Computed values

| compound | case | theory | remark | result |
|---|---|---|---|---|
| SiO2 on Si0.75Ge0.25(001) strained to Si | Si dangling bond (backed by two Si and one Ge, a model of the Pb1 centre) (charge -1; 0.7 Å into the Si0.75Ge0.25 from the interface; nearest its centre are Si at 0.0 Å, Si at 2.3 Å and Si at 2.3 Å) in a stack | PBEsol on HSE06 geometries | atoms' shifts narrowly missed their lab check; one small model of the interface; the alloy is an ordered stand-in | initial-state contribution to the defect-induced Si 2p binding-energy shift ΔEB, averaged over 2 atoms at a distance of 3.9 Å from the defect center -0.39 eV; initial-state Si 2p binding energy shift due to the defect, for a single atom 4.0 Å from the defect centre -0.32 eV; initial-state Si 2p binding energy shift due to the defect, for a single atom 4.1 Å from the defect centre -0.30 eV |
| gas-phase reaction [La(vinyl)3]2 → 2 La(vinyl)3 | - | ωB97M-V//PBE0-D3(BJ) | not checked against measurements | enthalpy change of dissociation at 298 K 192.7 kJ mol⁻¹; reaction free energy at 298 K and 1 bar 130 kJ mol⁻¹; reaction free energy at 500 K and 1 bar 88 kJ mol⁻¹; reaction free energy at 700 K and 1 bar 47 kJ mol⁻¹ |
| gas-phase dissociative ionization e⁻ + RuMeF3 → RuMeF2⁺ + F + 2 e⁻ | - | CCSD(T)//ωB97X-D3(BJ) | not checked against measurements; a ground state's spin is unsure | thermochemical threshold Eth(0 K) 12.85 eV |
| Wulff-shaped particle of tetragonal (P42/nmc) HfO2 | with water at a chemical potential of -1.5 eV from a free molecule's energy at 0 K, from bulk and surface energies alone | r2SCAN on r2SCAN+rVV10 geometries | the same calculation in r2SCAN+rVV10 missed its lab check; rough under about 2 nm | equivalent sphere diameter below which it is more stable than the monoclinic (P21/c) phase (at that phase's density) 0.95 nm |
| gas-phase reaction Ru(EtCp)Et(CO)2 → Ru(EtCp)(CO)2 + Et | - | ωB97M-V//PBE0-D3(BJ) in PySCF | not checked against measurements | bond dissociation energy at 298 K (as an enthalpy) 220.5 kJ mol⁻¹ |
| gaseous MoCp(OMe)⁺ | quartet, cation of: (cyclopentadienyl)(methoxo)molybdenum | ωB97X-D3(BJ) | - | Mo–C interatomic distance (central atom to ligand) 2.307 Å; distance between Mo and O 1.812 Å; ∠Cp–Mo–O 180 deg |
| an adlayer of CH on Mo(111) | 1.2 nm² cell | r2SCAN+rVV10//rev-vdW-DF2 | the surface itself rearranges; at best metastable in rev-vdW-DF2 | adsorbate formation energy averaged over the layer, 10.0 nm⁻², with chemical potentials set by CH₄(g) and H₂(g) 0.90 eV; adsorbate formation energy averaged over the layer, 10.8 nm⁻², with chemical potentials set by CH₄(g) and H₂(g) 1.01 eV; adsorbate formation energy averaged over the layer, 11.6 nm⁻², with chemical potentials set by CH₄(g) and H₂(g) 1.09 eV |
| SiO₂(101) (α-cristobalite, single SiOH: 4.9 nm⁻²) | C atom (in C2H6Al; bonded to 3 H and Al; one of 2 alike) of the adsorbed product of the step O-SiMe3* + AlMe3 → O-AlMe2* + SiMe4 (earlier: SiMe3(NMe2) binds at O-H and loses NMe2 as HNMe2), coverage 0.61 × 10¹⁴ cm⁻² | HSE06 ΔSCF on r2SCAN+rVV10 geometries | not checked against measurements; the product may have lower forms | C 1s CLS (reference: C bonded to 3 H and Al in TMAl gas) -0.36 eV |
| TiF₄* + Al* → TiF₃* + AlF* on Al-terminated Al₃Ti(110) | - | RPBE//rev-vdW-DF2 | this method puts whole depositions too far uphill | reaction energy E_rxn, non-interacting separate adsorbates 0.37 eV |
| Ba-doped polar orthorhombic HfO₂ (Pca2₁) with Ba on 3.12% of cation sites and charge-compensating vacancies on 1.56% of O sites | (111) film with εxx = εyy = +2% in the film plane, one Hf₃₁BaO₆₃ SQS supercell, homogeneous reversal, former spacer layers carrying the polarization afterwards and former polar layers acting as spacers | r2SCAN+rVV10 | - | mean anion displacement relative to the cations 0.505 Å; effective charge per anion over the polarization reversal path -1.93 e |
| the gas-phase dissociative ionization e⁻ + TaCl2(OMe) → TaCl(OMe)⁺ + Cl + 2 e⁻ | - | CCSD(T)//ωB97X-D3(BJ) | not checked against measurements | thermochemical threshold Eth(0 K) 11.96 eV |
| a 6-atom Ru cluster on TiN(111), with a full layer of O in the places of the next N, and H on one O in three | lowest form found, unreacted with the surface | r2SCAN+rVV10 | this method missed its lab check; a larger cell may hold a lower, longer shape; rests on an intact structure that is metastable against reacting with the surface; an idealized termination | cluster binding energy per atom vs. separated adatoms on the surface (positive = bound) 2.09 eV; binding energy of one atom to the rest of the adsorbed cluster, relative to an isolated adatom (positive if bound) 3.36 eV; energy per atom relative to the bulk metal 2.87 eV; average binding energy per atom of the supported cluster, free-atom reference (positive = bound) 3.80 eV; fragmentation energy into adsorbed clusters of 4 and 2 atoms 4.67 eV; fragmentation energy into adsorbed clusters of 3 and 3 atoms 4.23 eV |